Calculations on the Zn_S[0] defect (site 5 of 6) in monoclinic HgS6Se2Zn7 in Cm (32-atom cell, from the pure elements) with DFT-PBE yield a defect formation enthalpy ΔH_f of 4.2 eV.
With PET-OMat-S (machine-learned potential), we obtain for Hf4CN in Cmmm a Hill-averaged shear modulus G_H of 96.31 GPa, an aggregate Young's modulus Y (VRH) of 244.9 GPa, a polycrystalline Poisson's ratio ν (Hill average) of 0.271, a speed of sound (longitudinal, polycrystalline) of 4.885 km/s, an isotropic aggregate V_S of 2.736 km/s and a Debye temperature (elastic) of 360.4 K.